We ran DFT (r2SCAN) on a (10-10)-oriented surface of V5Nb in P-3m1, trigonal (7.4 Å thick film) and found that its electronic density of states near the Fermi level (within about 0.2 eV) is 1.488 states/eV per atom.
We ran HSE12s on a (110)-oriented surface of GaRu5Ti4 in P4/mmm, tetragonal (6.5 Å thick film) and found that its electronic density of states near the Fermi level (within about 0.2 eV) is 0.547 states/eV per atom.
We ran DFT (r2SCAN) on a (10-10)-oriented surface of Sc3As2S in P-3m1, trigonal (13.1 Å thick film) and found that its electronic density of states near the Fermi level (within about 0.2 eV) is 0.583 states/eV per atom.
When the (110) surface of Ta2VW3 in P4/mmm (4.5 Å film) is calculated with r2SCAN+SOC, the electronic density of states near the Fermi level (within about 0.2 eV) is 1.278 states/eV per atom.
We ran hybrid DFT (HSE06) on a (100)-oriented surface of SnGaIr2Ba in P4/nmm, tetragonal (8.9 Å thick film) and found that its electronic density of states near the Fermi level (within about 0.2 eV) is 0.395 states/eV per atom.
When a (11-20)-oriented surface of In3Ag in P-6m2, hexagonal (4.8 Å thick film) is calculated with AM05, the electronic density of states near the Fermi level (within about 0.2 eV) is 0.478 states/eV per atom.
When MgAgSn in I4/mmm is calculated with DFT (PBEsol) (remark: doubtful), the electronic density of states near the Fermi level (within about 0.2 eV) is 0.386 states/eV per atom.
We ran hybrid DFT (HSE06) on the (100) surface of V4Pd in Fmmm (9.2 Å film) and found that its electronic density of states near the Fermi level (within about 0.2 eV) is 0.770 states/eV per atom.
We ran DFT (PBEsol) on a (100)-oriented surface of Zr4N3 in I4/mmm, tetragonal (6.8 Å thick film) and found that its electronic density of states near the Fermi level (within about 0.2 eV) is 0.532 states/eV per atom.
We ran HISS on a (100)-oriented surface of NiCoRu in C2/m, monoclinic (15.7 Å thick film) and found that its electronic density of states near the Fermi level (within about 0.2 eV) is 0.298 states/eV per atom, its electron spin polarization in an energy window around EF is -13.22 % and its maximum site-projected spin moment is 2.086 μ_B.
We ran r2SCAN+rVV10 on a (100)-oriented surface of Ni2RuW in I-4m2, tetragonal (5.5 Å thick film) and found that its electronic density of states near the Fermi level (within about 0.2 eV) is 1.188 states/eV per atom.
When a (11-20)-oriented surface of Ge3Si2C in P3m1, trigonal (5.5 Å thick film) is calculated with r2SCAN+rVV10, the electronic density of states near the Fermi level (within about 0.2 eV) is 0.257 states/eV per atom.
When Fe3Cr5 in Cmmm, orthorhombic is calculated with DFT (LDA), the electronic density of states near the Fermi level (within about 0.2 eV) is 0.774 states/eV per atom, the electron spin polarization in an energy window around EF is 16.68 % and the maximum site-projected spin moment is 2.441 μ_B.
We ran DFT (PBEsol) on a (11-20)-oriented surface of Ti2GeN in R-3m, rhombohedral (9.0 Å thick film) and found that its electronic density of states near the Fermi level (within about 0.2 eV) is 0.722 states/eV per atom.
We ran optB86b-vdW on the (100) surface of CoPt3Ni2 in C2/m (12.9 Å film) and found that its electronic density of states near the Fermi level (within about 0.2 eV) is 1.393 states/eV per atom, its electron spin polarization in an energy window around EF is -60.03 % and its maximum site-projected spin moment is 1.893 μ_B.
We ran hybrid DFT (HSE06) on a (100) film of Y4Al2O (about 11 Å thick (on the ordered crystal's own axes)) and found that its electronic density of states near the Fermi level (within about 0.2 eV) is 0.593 states/eV per atom.